According to PBE0-D3(BJ), the gas-phase reaction MoCp(CO)2(NO) → MoCp(CO)2 + NO has a d_reactant(Mo-N), leaving ligand of 1.797 Å, a total Wiberg-Mayer bond order to the dissociating ligand of 1.52, a relaxed bond force constant k_relaxed for the bond that dissociates of 526 N/m, a Bader fragment charge of the leaving ligand before dissociation of -0.48 e and an electronic dissociation energy with fragments kept at their geometries in the reactant of 364 kJ/mol.

At the PBE0-D3(BJ) level, the gas-phase reaction Mo(NtBu)2(NEt2)2 → Mo(NtBu)2(NEt2) + NEt2 shows a d_reactant(Mo-N), leaving ligand of 1.970 Å, a total Wiberg-Mayer bond order to the dissociating ligand of 0.86, a relaxed bond force constant k_relaxed for the bond that dissociates of 309 N/m, a Bader fragment charge of the leaving ligand before dissociation of -0.46 e and an electronic dissociation energy with fragments kept at their geometries in the reactant of 344 kJ/mol.